An O atom (bonded to 2 In, 1 Ga and 1 Zn; 3.39 Å from the defect) at interstitial H (charge -1; as a hydroxyl; nearest metals Zn at 2.6 Å, Ga at 2.7 Å, In at 2.7 Å, Zn at 2.8 Å and Ga at 2.8 Å) in amorphous-phase InGaZnO₄ was studied in HSE06 on r2SCAN geometries (remark: such values missed their lab check; a learned potential made the glass; metals trap two of the electrons, and in HSE06 such forms are almost never as stable as charge +1), where its C_Q (e²qQ/h) of ¹⁷O equals -2.89 MHz.

Within ωB97M-V//ωB97X-D3(BJ), gaseous GeF4(OMe2) (name: (dimethyl ether)tetrafluorogermanium) (remark: not checked against measurements) is found to have a first vertical ionization energy of 11.72 eV, an ionization energy (adiabatic, cation in loosely held pieces) of 10.04 eV, an EA_ad (anion is a loosely bound fragment complex) of 1.29 eV and a VDE of the anionic complex of weakly interacting fragments of 3.96 eV.

[Al(CH₃CH(CH₂)CH₃)3Cl] adsorbed on the RhAl(110) slab with both Al and Rh in its terminating layer was studied in optB88-vdW//rev-vdW-DF2 (remark: the same calculation in rev-vdW-DF2 missed its lab check), where its E_form using solid Al and CH₄, HCl and H₂ gases as references equals 4.76 eV.

Substitutional tungsten in c-silicon (neutral, 2 unpaired electrons) was studied in HSE06 (partly with r2SCAN force constants) + T-matrix (remark: not checked against measurements; leaves out scattering by the defect's spin or reorientation; from a small supercell, whose images affect the defect strongly), where its ν_res for phonon scattering equals 2.1 THz.

Within r2SCAN meta-GGA, Nb₅GaSn₂ [I4/mcm] (r2SCAN structure) is found to have an areal ballistic conductance for transport normal to the (001) plane of 0.410 ×10¹⁵ S/m², an areal ballistic conductance for transport normal to the (100) plane of 0.285 ×10¹⁵ S/m², an areal ballistic conductance for transport normal to the (110) plane of 0.287 ×10¹⁵ S/m², an areal ballistic conductance for transport normal to the (101) plane of 0.404 ×10¹⁵ S/m² and an areal ballistic conductance for transport normal to the (111) plane of 0.392 ×10¹⁵ S/m².

an isolated pair of neutral W atoms (lowest electronic state found, head-on collision, by centre-of-mass energy) was studied in scalar-relativistic LDA (remark: not checked against measurements), where its apsis of the collision at 300 eV equals 0.972 Å, its apsis of the collision at 1000 eV equals 0.754 Å and its apsis of the collision at 3000 eV equals 0.576 Å.

Chlorine at an interstitial site in cubic zinc selenide was studied in DD-RSH-CAM (remark: a lower state may be missing; this method missed its lab check), where its highest stable charge state equals 1 e and its lower limit of the stable charge states equals -1 e.

the polar dissociation of an isolated IrH(PF₃)₄ molecule to Ir(PF₃)₄⁺ and H⁻ by electron impact was studied in PBE0-D3(BJ)//ωB97X-D3(BJ) (remark: not checked against measurements), where its thermodynamic threshold energy at 0 K equals 9.92 eV.

Si(C₆H₄O₂)₃²⁻ (aq) (octahedral, singlet, ligand bound by 6 phenolic O; ligand, in any protonation state: catecholate) was studied in B3LYP-D4/C-PCM with no outer waters, where its bond length from Si to the ligand's phenolic O equals 1.800 Å.

The reaction Si2H6(g) + H* → SiH3* + SiH4(g) (exchange with a surface group; the molecule's Si atom gives one of its own H atoms to the leaving group, and takes the surface's) at a surface Si atom on Si(001)-2x1:H containing one P atom in the subsurface position right below the reaction site (2.36 nm² cell) was studied in HSE06-D3(BJ)//r2SCAN+rVV10 (remark: not checked against measurements; its electronic state is in doubt), where its activation barrier relative to the adsorbed state equals 1.91 eV, its apparent barrier referenced to separated reactants equals 1.40 eV, its Eb,rev referenced to the adsorbed products equals 2.01 eV and its overall activation energy, largest rise from any state to a later one, with desorption included equals 1.91 eV.

Within optB88-vdW//rev-vdW-DF2, decomposition of adsorbed SiH₃CH₃ to adsorbed CH₃ and adsorbed SiH₃ on Ni/Si-terminated NiSi(111) (remark: the same calculation in rev-vdW-DF2 missed its lab check) is found to have an activation energy from the adsorbed reactant of 1.41 eV and a TS energy vs. gas-phase reactant of 0.99 eV.

the Zr vacancy on Si-terminated C49 ZrSi2(130) (ideal cut, lowest-energy termination) was studied in r2SCAN + transition-state theory with r2SCAN vibrations (remark: this method missed its lab check on pure metals' adatoms; its lowest form is Si vacancy plus Zr vacancy plus Si adatom; a lower path may exist; a lower form of the defect may exist; this ideal face wouldn't be stable in equilibrium), where its log10 D_defect (cm²/s) at 300 °C, ∥ [001] equals -24.6, its log10 of the surface mass-transport diffusivity δD (cm³/s) at 100 °C along [001], stoichiometric crystal equals -49.3, its log10 of the surface mass-transport diffusivity δD (cm³/s) at 300 °C along [001], stoichiometric crystal equals -35.4 and its log10 of the surface mass-transport diffusivity δD (cm³/s) at 400 °C along [001], stoichiometric crystal equals -31.5.

interstitial La in amorphous SiO₂ (charge +1, Fermi level at mid-gap, mean over cells' lowest sites) was studied in r2SCAN meta-GGA (remark: not checked against measurements; a learned potential made the glass), where its E_sol vs. bulk La equals -1.53 eV and its E_sol (ref. free La atom) equals -5.46 eV.

Within rev-vdW-DF2, Se-site Ga in free-standing GaSe single layer is found to have a ground-state charge for electron chemical potential at midgap of 0.00 e.

interstitial O at the asymmetric 22° grain boundary (10 -9 -1 7)/(5 -11 6 7) in hcp Ru (site ranked 2 of 136 from the most stable by a learned potential, 0.84 solute atoms per nm²) was studied in r2SCAN meta-GGA, where its minimum O-Ru distance equals 1.97 Å, its Bader partial charge on the O solute equals -1.00 e and its Voronoi volume of the O solute equals 11.6 Å³.

One He atom in vitreous Ga₂O₃ (at one cell's lowest site, centred 2.51 Å from the nearest atom of the undisturbed glass, closest contact He to O 2.54 Å, at rest) was studied in r2SCAN+rVV10 (remark: a learned potential made the glass), where its Bader charge on He equals -0.02 e, its greatest distance moved by any atom of the glass equals 0.08 Å and its E_strain (glass) equals 0.01 eV.

electron-induced dipolar dissociation (DD) of an isolated SI molecule into S⁺ and I⁻ was studied in PBE0-D3(BJ)//ωB97X-D3(BJ) (remark: not checked against measurements), where its thermodynamic threshold energy at 0 K equals 9.77 eV.

Within LAK + Boltzmann transport with a constant mean free path, Au3Zn [Cmce] (r2SCAN structure, axes c < b < a) (remark: the same calculation in r2SCAN missed its lab check) is found to have an ordinary Hall coefficient R0 at 295 K in a weak field parallel to a (negative for electron-like carriers) of 0.605 ×10⁻¹⁰ m³/C, an initial slope dρ_H/dB of the ordinary Hall resistivity for B ∥ b at 295 K (negative if electron-like) of 2.67 ×10⁻¹⁰ m³/C, an ordinary Hall resistivity per unit field ρH/B at 295 K for weak B along c (negative for electron-like conduction) of 2.07 ×10⁻¹⁰ m³/C and a directional mean of the ordinary Hall coefficient for ωcτ ≪ 1 at 295 K (RH < 0 for electrons) of 1.78 ×10⁻¹⁰ m³/C.

Within DD-RSH-CAM, copper at an interstitial site in arsenic triselenide [C2/m] (remark: a lower state may be missing; less sure for a partly filled d or f shell; this method missed its lab check) is found to have a (+/-) level relative to the valence band maximum of 0.74 eV and a (+/-) level's depth below the conduction band minimum of 0.19 eV.

Within DFT-LDA, m-HfO₂ (space group P21/c) with substitutional Al at 3.12% of cation sites and F at 1.56% of anion sites (stress-free, one quasi-random Hf31AlO63F cell) is found to have a mean static dielectric constant at fixed strain of 17.3, a lowest principal static dielectric constant at constant strain of 14.2, an intermediate principal clamped static permittivity ε^S of 18.1 and a maximum principal value of the clamped static dielectric tensor (constant strain) of 19.5.

Within DD-PBE0 on HSE06 geometries, carbon at an interstitial site in monoclinic hafnium oxide (charge +1, spin 1/2, about C1 symmetry, nucleus: O with 1 C at 1.41 Å and 3 Hf at 2.16 to 2.32 Å, 1.41 Å from the atom with the most spin) is found to have an isotropic hyperfine interaction with the oxygen-17 nucleus of -12.9 MHz, an electron–nuclear dipolar coupling constant T for ¹⁷O (A∥ = A_iso + 2T) of -15.0 MHz, an eQV_zz/h at the ¹⁷O nucleus of -6.70 MHz and a spin-up minus spin-down electron count in the atom's Voronoi cell of 0.089 electrons.

The reaction Mo(NtBu)2(NMe2)2 → Mo(NtBu)2(NMe2)* + NMe2* (Mo(NtBu)2(NMe2)2 = bis(tert-butylimido)bis(dimethylamido)molybdenum) at a full inhibitor layer of acetylacetone (enol) (bound by Hacac → C5H7O2* + ½ H2; 3.3 per nm²) on bare Mo(110) surface (1.54 nm² cell, gas at 10 Pa) was studied in transition-state theory on rev-vdW-DF2//r2SCAN+rVV10 (remark: not checked against measurements; from a constrained structure, not a true saddle; the final products' energy is unknown; with estimated vibrations), where its log10 of net reaction events per site per second at 150 °C, disregarding competing reactions equals -65.8, its log10 of net reaction events per site per second at 250 °C, disregarding competing reactions equals -54.6 and its log10 of net reaction events per site per second at 350 °C, disregarding competing reactions equals -47.0.

Within r2SCAN ΔSCF on r2SCAN+rVV10 geometries, a C atom (bonded to H, C and N, and to Rh of the surface; one of 2 alike) of intact adsorbed pyrrole on bare Rh(111) (coverage 1.01 per nm²) (remark: its lab check passed, but had no case like this) is found to have a C 1s binding energy (referenced to the Fermi level, calibrated to one measured line) of 285.30 eV.

Within r2SCAN+rVV10//rev-vdW-DF2, an adlayer of CHC on Si-terminated tetragonal WSi2(112) (1.24 nm² cell) (remark: not checked against measurements; the surface itself rearranges; a forced packing, past saturation) is found to have a mean formation energy per adsorbate at 13.7 per nm², against CH₄(g) and H₂(g) of 4.23 eV and a mean formation energy per adsorbate at 14.5 per nm², against CH₄(g) and H₂(g) of 4.52 eV.

Within rev-vdW-DF2, adsorbed RuI₃ on the Ru/Si-terminated (110) surface of CsCl-type RuSi is found to have a ΔE_ZPE upon adsorption of 0.03 eV, a q_Bader(ads) of -0.87 e, a ΔΦ (after minus before adsorption) at one adsorbate per 0.97 nm² of -0.33 eV and a highest harmonic vibrational frequency of the adsorbate of 206 cm^-1.

Ruddlesden-Popper Sr₃Ti₂O₇ with 1 Sr replaced by Pb per 2 formula units (stress-free, space group P1, the ideal Ruddlesden-Popper cell's axes a ≤ b) was studied in DFT-LDA (remark: the same calculation in r2SCAN+rVV10 missed its lab check; the cell is polar, so this may be a frozen ferroelectric's response), where its a-axis soft-mode frequency equals 98 cm^-1, its soft phonon frequency for polarization along b equals 111 cm^-1, its soft-mode wavenumber along c equals 94 cm^-1, its Δε_soft/ε_ion along a equals 0.17, its soft-mode share of the b-axis lattice permittivity equals 0.24 and its soft-mode share of the c-axis lattice permittivity equals 0.14.

a free pair of neutral titanium and silver atoms (lowest electronic state found, relative to the separate atoms) was studied in scalar-relativistic Hartree-Fock (remark: not checked against measurements), where its interaction energy at a separation of 0.6 Å equals 999.7 eV, its interaction energy at a separation of 0.7 Å equals 562.0 eV, its interaction energy at a separation of 0.8 Å equals 329.2 eV, its interaction energy at a separation of 0.9 Å equals 202.3 eV, its interaction energy at a separation of 1 Å equals 129.1 eV and its interaction energy at a separation of 1.1 Å equals 84.42 eV.

Within HSE06 + transition-state theory with r2SCAN prefactors, O-vacancy defect in a-In-Ga-Zn-O of metal composition In:Ga:Zn = 10:1:1 (atomic) (mean over samples) (remark: a learned potential made the glass; not checked against measurements) is found to have a log10 of the defect diffusion coefficient in cm²/s for charge state +2 at 100 °C of -18.9, a log10 of the defect diffusion coefficient in cm²/s for charge state +2 at 200 °C of -15.2, a log10 of the defect diffusion coefficient in cm²/s for charge state +2 at 300 °C of -12.9 and a log10 of the defect diffusion coefficient in cm²/s for charge state +2 at 400 °C of -11.3.

Within HSE06 + Boltzmann transport with a constant mean free path, Co4SnSb12 [Im-3] (r2SCAN structure) (remark: not checked against measurements) is found to have a transverse Lorentz-force magnetoresistance Δρ/ρ (mean over three axes, B × MFP = 100 T nm) of 3.6 %, a transverse Lorentz-force magnetoresistance Δρ/ρ (mean over three axes, B × MFP = 1000 T nm) of 69 %, an orbital Δρ∥/ρ0 averaged over three axes at Bℓ = 100 T·nm of 1.9 % and an orbital Δρ∥/ρ0 averaged over three axes at Bℓ = 1000 T·nm of 23 %.

Within DLPNO-CCSD(T)/CBS//B3LYP-D4 plus ωB97M-V/SMD solvation, the aqueous reaction HOOCCOOH + Zn(OH)(OSn(OH)3)(H2O)2 → Sn(OH)3(OC(O)(C(O)(OH))) + Zn(OH)2(H2O)2 (undissociated molecules at 1 mol/L in pure water, no explicit solvent) (remark: checked against only a few measurements) is found to have a free-energy change ΔG from reactants to products at 25 °C of -1.9 kJ/mol.

Within r2SCAN on HSE06 geometries, carbon at the oxygen position in baddeleyite (zirconia) (charge +1, spin 1/2, on the O site with 3 Zr at a mean 2.09 Å, about C1 symmetry, nucleus: Zr with 6 O at 2.05 to 2.30 Å and 1 C at 2.50 Å, 2.5 Å from the atom with the most spin) (remark: this charge is never the stable one; the isotropic part is numerically unsure by about 3 MHz; the isotropic part lacks core polarization; in a test radical the isotropic part was over 25% off the all-electron value) is found to have a ⁹¹Zr isotropic hyperfine coupling constant of -52.5 MHz.

Within r2SCAN ΔSCF on r2SCAN+rVV10 geometries, a C atom (in C4H12NO3Si; bonded to 3 H and N) of the adsorbed product of the step O-SiMe2(NMe2)* + O3 → O-SiMe2(NMeCH2-OOOH)* (earlier: SiMe2(NMe2)2 binds at O-H and loses NMe2 as HNMe2) on hydroxylated α-cristobalite SiO₂(101) (single silanols, 4.9 OH/nm²) (coverage 0.61 per nm²) (remark: not checked against measurements; the product may have lower forms) is found to have a C 1s binding energy shift relative to C bonded to 3 H and one N in gas-phase SiMe2(NMe2)2 of 0.51 eV, an initial-state contribution to ΔEB(C 1s), referenced to the C site with one N and 3 H neighbors in Si(CH3)2[N(CH3)2]2(g) of 1.16 eV and a C 1s final-state shift referenced to C bonded to 3 H and N in the free Me2Si(NMe2)2 molecule of -0.65 eV.